Calculated properties

## In4GaBAs6 in P1, neutral Ga antisite on the In site (GaIn) (site 4 of 4), pure-element reservoirs, 36-atom supercell
optB88-vdW results
remark: doubtful: it includes the strain energy of another functional's geometry
formation energy: -0.59 eV

## YNb2Fe2 in I4/mmm, neutral N at an interstitial site (N_i), pure-element reservoirs, 25-atom supercell
r²SCAN results
formation energy: -1.60 eV

## Ti5Pt3 in Cmmm, neutral Ti vacancy defect (VTi) (site 1 of 3), Pt-rich limit, 32-atom supercell
r²SCAN+SOC results
remark: doubtful: it includes the strain energy of another functional's geometry
formation energy: 1.05 eV

## Ca6Ag16N in Im-3m, neutral Ag self-interstitial (Ag_i), pure-element reservoirs, 46-atom supercell
r²SCAN results
formation energy: 1.97 eV